DFT results

- monoclinic tungsten trioxide in P21/c: DFT (r2SCAN) free energy of adsorption ΔG_ads of OH 2.45 eV, O₂ evolution overvoltage 1.22 V, Gibbs free energy change for converting adsorbed OH to adsorbed O 2.28 eV, distance of the descriptor ΔG(*O) − ΔG(*OH) from 1.6 eV 0.68 eV
- calcium cyanamide in R-3m: r2SCAN+U, at the ground state's structure Ce(III) 5d level depth below EC (est.) 1.09 eV
- CsGaTe2 in C2/c, H(i): the study of a defect (r2SCAN, against HSE06's band edges) ΔEf of the defect at midgap under optimal growth conditions for its formation 1.81 eV
- Zn3AsTe2 in Pbca: r2SCAN+rVV10 net magnetization 0.0 μB per atom
- Sc7Pd39Sn8SiB in Imm2: DFT (r2SCAN) E_form -0.6 eV per atom
- GaZr4N4 in P4mm, anion: N: DFT (r2SCAN) ΔE_rxn for hydrolytic decomposition yielding NH3 -1.53 eV per H₂O
- ThZrO4 in P2/c, (0 1 0) facet: the study of adsorption in HSE06 (starting from r2SCAN's structures) HSE06 adsorption energy of F 1.42 eV
- Fe11V2O4(PO4)7 in P1: r2SCAN+U E_form -2.2 eV per atom
- KGaTi2O6 in C2/c: r2SCAN+rVV10 calculated E_gap 3.6 eV
- Mg2V4B9 in R-3m: DFT (r2SCAN) net magnetization 0.0 μB per atom
- HgBeTe2 in P-42c, H(i): the study of a defect in HSE06 (with r2SCAN+rVV10's lattice and size correction) donor ionisation energy EC − ED calculated with HSE06 0.79 eV, acceptor transition level of the defect above the valence band maximum (HSE06) 0.76 eV, HSE06 depth of the defect's deepest level from the nearer band edge 0.76 eV, formation energy of interstitial H⁺ at the valence band maximum (HSE06, relative to H2 gas) 1.27 eV
- InAlSe2 in C2/c: DFT (r2SCAN) mean atomic volume 29 Å³/atom
- MnFe5Ge3 in P-31m: DFT (r2SCAN) (remark: the magnetic order is undecided) maximum local moment m_max 3.43 μ_B, volume magnetization μ0M 1.16 T, magnitude of the spin polarisation P at the Fermi energy 43 %, energy gain of the FM state over the most stable alternative spin configuration -18 meV per magnetic atom
- La2BiTaO7 in Cmcm: r2SCAN+rVV10 volumetric mass density 7.88 g cm⁻³, ΔE vs. competing phases 63 meV/atom, crystal binding energy relative to isolated atoms 6.64 eV per atom
- radium nitrate in P-1: hybrid DFT (HSE06) calculated E_gap 5.0 eV
- Zr9In4C6 in R-3m: DFT (r2SCAN) mean atomic volume 17 Å³/atom
- Mg2RhSi in P63/mmc: DFT (r2SCAN) volumetric mass density 4.47 g cm⁻³, ΔE vs. competing phases -24 meV/atom, crystal binding energy relative to isolated atoms 3.97 eV per atom, DOS(EF) 0.19 per eV per atom
- antiferrodistortive strontium titanate: r2SCAN+U+rVV10 average surface energy γ_avg of the Wulff particle 1.48 J/m^2, area fraction of the dominant facet family in the Wulff shape 24 %, particle flatness (Wulff model) 1, elongation of the Wulff shape 1.07, ECS sphericity 0.97, formation energy of a 5-nanometer particle -3.349 eV per atom
- Na4NiGe4O6 in F-43m: DFT (r2SCAN) volumetric mass density 3.80 g cm⁻³, ΔE vs. competing phases 153 meV/atom, crystal binding energy relative to isolated atoms 4.21 eV per atom
- Rh2SnTe in P21/m: r2SCAN+rVV10 E_form -0.4 eV per atom
- tantalum digermanide in I4/mmm, (0 0 1) facet: the study of adsorption in HSE06 (starting from r2SCAN's structures) HSE06 adsorption energy of H -0.27 eV, HSE06 adsorption energy of Cl -0.89 eV, E_ads(H) − E_ads(Cl) (HSE06) 0.63 eV
- KMgBi in P63/mmc: DFT (r2SCAN) net magnetization 0.0 μB per atom
- L10 PdAg, (1 1 0) facet: r2SCAN+rVV10 specific surface energy 1.7 J/m^2
- CaNi(CO3)2 in R-3: r2SCAN+U+rVV10 volumetric mass density 3.50 g cm⁻³, ΔE vs. competing phases 8 meV/atom